Computed values

According to hybrid DFT (HSE06), C14H13N5OZn (P-1) has a calculated band gap of 3.40 eV.
According to r2SCAN+U, FeSnIrO6 (P-31c) has a magnetic moment of 0.33 μB/atom.